{"compound": "Ti2Pt3S4Se6", "space_group": "P3m1", "method": "vdW-DF-cx", "density of states within about 0.4 eV of the Fermi energy [states/eV per atom]": 0.313}
{"compound": "trigonal Ti₃Ru₄Ni₂Al₃", "space_group": "P3̄m1, trigonal", "system": "P-3m1 order with 33% unlike pairs", "method": "WC", "density of states within about 0.4 eV of the Fermi energy [states/eV per atom]": 0.449, "maximum spin magnetic moment on a single atom [Bohr magnetons]": 0.002}
{"compound": "orthorhombic Al₁₀N₈AsP", "space_group": "C222, orthorhombic", "method": "DFT-PBEsol", "density of states within about 0.4 eV of the Fermi energy [states/eV per atom]": 0.111}
{"compound": "rhombohedral CoAgAu₅", "space_group": "R3m, rhombohedral", "system": "spins ferromagnetic", "method": "v2-sregTM", "density of states within about 0.4 eV of the Fermi energy [states/eV per atom]": 0.452, "spin polarization near the Fermi level [%]": -40.03, "maximum spin magnetic moment on a single atom [Bohr magnetons]": 1.925}